First-principles data

ZnO(10$\bar{1}$0) (wurtzite), hydroxylated, with 3.0 terminal OH/nm², 3.0 bridging OH/nm² and 3.0 H$_2$O/nm², surface O atom (bonded to H, and to Mo of the adsorbate; donating an H bond to O; 2.3 Å above the adsorbate-free surface's top heavy atom) beside reacted MoO2Cl2 (split into ClHMoO3 (with OH from the slab, with no bond to the surface) and Cl (on Zn)), coverage 0.75 × 10¹⁴ cm⁻² by PBEsol ΔSCF on r2SCAN+rVV10 geometries (remark: its lab check passed, but had no case like this; other products may be lower; less sure, as electrons probably drifted into a level that the hole pulls down) → binding energy E$_b$ of the oxygen 1s level with respect to the vacuum level of the surface without adsorbates (calibrated to one measured line) 536.65 eV, O 1s BE shift from the substrate signal 1.60 eV
interstitial H near the interface of SiO2 on relaxed Si0.75Ge0.25(001), 8.6 Å into Si$_{0.75}$Ge$_{0.25}$ from interface 1, Si coordination 2 (charge +1) and 1 (charge -1) by HSE06 (remark: one site in one model; its depth differs with its charge; this method missed its lab check; includes rebonding) → offset ΔQ of the potential energy minima in the configuration coordinate diagram, +1/-1 5.5 amu^½ Å
β-Si$_3$N$_4$(0001) surface with 6.0 F atoms and 6.0 NH groups per nm², etch step (*N)SiF3 + HF(g) + HF(g) → *NH + HF(g) + SiF4(g) (HF breaking the last Si-N back bond, with a second HF as the proton's relay; once the site has reacted with 2 HF), 1.50 nm² slab model by transition-state theory on r2SCAN+rVV10 (remark: this method missed its lab check on barriers) → log10 of the forward rate constant (s⁻¹) at 25 °C, starting from the adsorbed reactant -7.9, log10 of the forward rate constant (s⁻¹) at 250 °C, starting from the adsorbed reactant 0.0, log10 of the forward rate constant (s⁻¹) at 600 °C, starting from the adsorbed reactant 4.2
the reactant complex of the gas-phase protolysis InF3 + HN(CH3)2 → In(N(CH3)2)F2 + HF, singlet by r2SCAN-D4//ωB97X-D3(BJ) (remark: not checked against measurements) → enthalpy relative to the separated reactants at 298 K -160.2 kJ/mol